formula & space group & case & functional & remark & result & expt. \\
\hline
ScGaN$_2$ & P4/mmm, no. 123 & - & DFT-PBEsol & - & theoretical density 5.660 g/cm3; ⟨d$_{NN}$⟩ 2.182 Å; lattice parameter a 3.086 Å; c lattice constant 4.397 Å; average nearest-neighbor distance at the 6-coordinate Ga site 2.187 Å & - \\
IrCo$_6$ & Cmcm, no. 63 & - & DFT-PBEsol & - & theoretical density 11.04 g/cm3; ⟨d$_{NN}$⟩ 2.328 Å; lattice parameter a 7.142 Å; lattice parameter b 5.746 Å; c lattice constant 8.004 Å; average nearest-neighbor distance at the 10-coordinate Ir site 2.442 Å & - \\
LiBPbO$_4$ & I$\bar{4}$, no. 82 & - & DFT-PBE & - & theoretical density 5.636 g/cm3; ⟨d$_{NN}$⟩ 1.646 Å; lattice parameter a 4.876 Å; c lattice constant 7.163 Å; average nearest-neighbor distance at the 4-coordinate Pb site 2.121 Å & - \\
Sc3AlO6 & R3 & - & DFT-PBE & - & theoretical density 3.868 g/cm3; ⟨d$_{NN}$⟩ 1.990 Å; lattice parameter a 5.238 Å; c lattice constant 13.98 Å; average nearest-neighbor distance at the 6-coordinate Sc site 2.141 Å & - \\
SrEuRu$_4$Al$_6$ & P6/mmm, no. 191 & - & DFT-PBEsol & - & theoretical density 6.324 g/cm3; ⟨d$_{NN}$⟩ 2.655 Å; lattice parameter a 5.558 Å; c lattice constant 7.909 Å; average nearest-neighbor distance at the 18-coordinate Sr site 3.345 Å & - \\
TaSi$_2$C$_3$ & Cm, no. 8 & - & DFT-PBEsol & - & theoretical density 6.233 g/cm3; ⟨d$_{NN}$⟩ 1.798 Å; lattice parameter a 19.49 Å; lattice parameter b 2.618 Å; c lattice constant 5.981 Å; conventional-cell β 107.5 deg & - \\
Si$_2$Bi$_3$PO$_{14}$ & P1, no. 1 & - & DFT-PBEsol & - & theoretical density 6.058 g/cm3; ⟨d$_{NN}$⟩ 1.760 Å; lattice parameter a 5.205 Å; lattice parameter b 6.254 Å; c lattice constant 8.029 Å; average nearest-neighbor distance at the 4-coordinate Bi site 2.103 Å & - \\
AuBiSe$_2$ & P3m1, no. 156 & - & PBE+D3(BJ) & - & theoretical density 8.140 g/cm3; ⟨d$_{NN}$⟩ 2.714 Å; c lattice constant 7.077 Å; average Se-site bond length (first coordination sphere) 2.739 Å & - \\
Li2Ga2SeTe3 & Fmm2 & - & DFT-PBEsol & - & theoretical density 5.239 g/cm3; ⟨d$_{NN}$⟩ 2.703 Å; lattice parameter a 6.546 Å; lattice parameter b 11.12 Å; c lattice constant 10.72 Å; average nearest-neighbor distance at the 10-coordinate Li site 3.265 Å & - \\
MnFePtCo$_9$ & P3m1, no. 156 & - & DFT-PBEsol & - & theoretical density 10.53 g/cm3; ⟨d$_{NN}$⟩ 2.469 Å; lattice parameter a 4.994 Å; c lattice constant 6.108 Å; average nearest-neighbor distance at the 12-coordinate Co site 2.496 Å & - \\
TaSiC$_2$ & P3m1, no. 156 & P3m1 order with 12% unlike pairs & DFT-PBEsol & - & theoretical density 7.971 g/cm3; ⟨d$_{NN}$⟩ 1.962 Å; lattice parameter a 3.208 Å; c lattice constant 21.79 Å & - \\
CsCl-type AlCo & - & - & DFT-PBE & - & theoretical density 6.117 g/cm3; ⟨d$_{NN}$⟩ 2.474 Å; lattice parameter a 2.857 Å; average nearest-neighbor distance at the 8-coordinate Al site 2.474 Å & density = 6.14 g/cm³ (B2, from lattice parameters), a = 2.863 Å (B2) \\
hexagonal close-packed columbium & - & - & DFT-PBEsol & - & theoretical density 8.579 g/cm3; ⟨d$_{NN}$⟩ 2.833 Å; lattice parameter a 2.833 Å; c lattice constant 5.176 Å; average nearest-neighbor distance at the 12-coordinate Nb site 2.947 Å & Nb (Im-3m): density = 8.57 g/cm³ (at STP) \\
Ti$_2$HfMoSi$_4$ & Pmm2, no. 25 & - & DFT-PBE & - & theoretical density 6.400 g/cm3; ⟨d$_{NN}$⟩ 2.633 Å; average nearest-neighbor distance at the 10-coordinate Hf site 2.827 Å & - \\
PrLiOS & P4/nmm, no. 129 & - & DFT-PBEsol & - & theoretical density 5.072 g/cm3; ⟨d$_{NN}$⟩ 2.352 Å; lattice parameter a 3.869 Å; c lattice constant 8.569 Å; average nearest-neighbor distance at the 4-coordinate Pr site 2.287 Å & - \\
rock-salt CrN & Fm-3m & - & DFT-PBE & not the ground state & theoretical density 6.148 g/cm3; ⟨d$_{NN}$⟩ 2.073 Å; lattice parameter a 4.147 Å; average nearest-neighbor distance at the 6-coordinate Cr site 2.073 Å & density = 6.1 g/cm³ (NaCl type, X-ray density, X-ray powder diffraction), a = 4.14 Å (fcc metal lattice, 298 K) \\